First-principles data

Calculations on AlN with dual cation substitution by Mg (8.33%) and Ti (8.33%) in the layered-hexagonal (h-BN-type) phase, layers held planar (clamped to the wurtzite phase's (0001) plane at -3% biaxial strain, one quasi-random Al40Mg4Ti4N48 cell) with DFT-LDA (remark: not checked against measurements) yield a ΔE vs. wurtzite film of 538.5 meV per formula unit.

With HSE06-D3(BJ)//r2SCAN+rVV10, we obtain for the reaction N-H* + Ru(EtCp)2 → N-Ru(EtCp)* + EtCpH (Ru(EtCp)2 = bis(ethylcyclopentadienyl)ruthenium) at a full inhibitor layer of 2,2,6,6-tetramethyl-3,5-heptanedione (enol) (bound by Hthd + NH2* → C11H19O2* + NH3; 1.7 per nm²), less one molecule per cell, on amorphous Si3N4 film surface with NH2 and NH site densities of 4.3 and 4.3 nm⁻², respectively (1.16 nm² cell) (remark: not checked against measurements; its edge-sharing tetrahedra may be unusually reactive; one patch of a glass that a learned potential made; the reference layer relaxed to a lower form; the slab has a lower form) a transition-state energy referenced to the reactants at infinite separation of 1.65 eV, a TS energy on the inhibited surface relative to that on the uninhibited surface, each at its best site of -0.02 eV, a ΔE_rxn (separated reactants → adsorbed products) of 0.96 eV and an overall reaction energy, separated reactants to separated products of 2.57 eV.

Calculations on the reaction H2O(g) + H* → OH* + H2(g) (exchange with a surface group; the molecule's H atom bonds to the surface group's H atom, and the rest of the molecule stays on the surface) at a surface Ga atom on otherwise clean GaN(11-20) (1.14 nm² cell) with transition-state theory on HSE06-D3(BJ)//r2SCAN+rVV10 (remark: not checked against measurements; the barrier may be largely the molecule's release from another site) yield a decadic logarithm of the rate of passage over the barrier (s⁻¹ per empty site) starting from gas at 1 Torr and 700 °C of 1.0, a decadic logarithm of the rate of passage over the barrier (s⁻¹ per empty site) starting from gas at 1 Torr and 900 °C of 1.3, a decadic logarithm of the rate of passage over the barrier (s⁻¹ per empty site) starting from gas at 1 Torr and 1100 °C of 1.5, a log_10 k(700 °C) for barrier crossing by the adsorbed reactant (k in s⁻¹) of 3.9, a log_10 k(900 °C) for barrier crossing by the adsorbed reactant (k in s⁻¹) of 5.6 and a log_10 k(1100 °C) for barrier crossing by the adsorbed reactant (k in s⁻¹) of 6.7.

Calculations on HOPHO⁻ formation through loss of neutral OH in DEA to gaseous H3PO3 (parent molecule: phosphonic acid) with PBE0-D3(BJ)//ωB97X-D3(BJ) (remark: not checked against measurements) yield a 0 K thermochemical limit for the reaction of 3.12 eV.

Calculations on an O atom (bonded to 1 Ga and 3 Zn at 1.87 to 2.03 Å) in amorphous InGaZnO_x (In/Ga/Zn molar ratio 1/3/6) (defect-free, quenched sample 4) with DFT (r2SCAN) (remark: such values missed their lab check; a learned potential made the glass) yield a ¹⁷O QCC (C_Q) of -1.28 MHz and an electric-field-gradient (EFG) asymmetry η of 0.29.

With ωB97X-D3(BJ), we obtain for gaseous LaCl2(NMe2)⁺ (doublet, cation of: dichloro(dimethylamido)lanthanum) a zero-point energy of 2.231 eV.

Calculations on an O atom (bonded to 1 In, 1 Ga and 1 Zn; 3.63 Å from the defect) at interstitial H (charge -1; as a hydroxyl; nearest metals Zn at 2.5 Å, Ga at 2.8 Å, In at 2.9 Å, Zn at 3.0 Å and Ga at 3.1 Å) in amorphous InGaZnO4 generated with a cooling rate of 270 K/ps with DFT (r2SCAN) (remark: such values missed their lab check; a learned potential made the glass; metals trap two of the electrons, and in HSE06 such forms are almost never as stable as charge +1; includes a lasting rearrangement of the glass) yield a ¹⁷O QCC (C_Q) of 4.88 MHz and an electric-field-gradient (EFG) asymmetry η of 0.58.

Calculations on the B-O bond-breaking step in the etching of borosilicate glass by aqueous H3PO4 + H3O⁺ (cluster model B(OH)2-OSi(OH)3) (3 further explicit waters, etchant at 1 mol/L, its parts already together, associative path) with ωB97M-V/SMD//B3LYP-D4 (remark: this method missed its lab check; in ωB97M-V/SMD it lies below a neighboring minimum, so is no barrier from that side) yield a Gibbs energy ΔG of transition state 2 (transfer of hydrogen) relative to the infinitely separated reactants at 25 °C of 52.9 kJ mol⁻¹ and a free energy of the third transition state (B-O bond breaking) with respect to the isolated reactants at 25 °C of 51.7 kJ mol⁻¹.

With RPBE ΔSCF on r2SCAN+rVV10 geometries, we obtain for an F atom (bonded to C; F-C 1.35 Å; one of 4 alike) of intact adsorbed hexafluorobutadiene on clean Rh(111) (coverage 1.01 per nm²) (remark: its lab check passed, but had no case like this) a F 1s core-level binding energy (CLBE, Fermi-level reference, aligned to one measured peak) of 685.41 eV.

With hybrid DFT (HSE06), we obtain for zinc on the germanium site (Zn(Ge)) in cristobalite-like GeSe2 in I-42d, #122 (with the pure elements as reservoirs) (remark: not checked against measurements) a defect formation enthalpy with the Fermi energy at midgap of 0.40 eV, a ground-state defect charge for E_F − E_V = E_g/2 of -2 e, a formation energy in the 0 charge state with the Fermi level at the valence band maximum of 0.63 eV and a formation energy in the -2 charge state with the Fermi level at the valence band maximum of 2.88 eV.

With transition-state theory on rev-vdW-DF2//r2SCAN+rVV10, we obtain for the reaction Hf(OiPr)4 → C12H27HfO4* + H* (by C-H scission; Hf(OiPr)4 = tetraisopropoxohafnium) at a full inhibitor layer of butanethiol (bound by BuSH → C4H9S* + ½ H2; 6.1 per nm²), less one molecule per cell, on bare Cu(111) (1.48 nm² cell, gas at 10 Pa) (remark: not checked against measurements; an unconfirmed saddle; with estimated vibrations) an Arrhenius activation energy for reaction from the adsorbed state (250 °C) of 1.85 eV, a log10 of the forward rate constant from the adsorbed state (s⁻¹) at 250 °C of -5.9 and a base-10 logarithm of the reactive sticking coefficient, 250 °C of -19.5.

With optB88-vdW//rev-vdW-DF2, we obtain for the reaction Ru(C6H6)(chd)* + O* → Ru(chd)* + cyclo[CH(O)CHCHCHCHCH]* on Ru(10-15) (chd: 1,3-cyclohexadiene) (remark: the same calculation in rev-vdW-DF2 missed its lab check; an earlier saddle may be higher) a barrier height from the separately adsorbed reactants of 2.07 eV.